## amorphous InGaZnO4, O atom (bonded to 1 In and 2 Ga; 3.90 Å from the defect) at an O vacancy (charge +2; the missing O was bonded to 1 In, 2 Ga and 1 Zn; nearest metals In at 2.3 Å, Zn at 2.3 Å, Ga at 2.4 Å, Ga at 2.7 Å and Ga at 2.9 Å)
r²SCAN results
remark: not checked against measurements; a learned potential made the glass; includes a lasting rearrangement of the glass; without the cell's charged background, about 0.2 eV higher per unit of positive charge; with the core hole its sign may differ
O 1s XPS binding energy shift (initial-state approximation) referenced to the mean of all O sites in the defect-free film: 0.21 eV
initial-state O 1s core-level binding energy shift relative to the same atom in the defect-free structure: -0.22 eV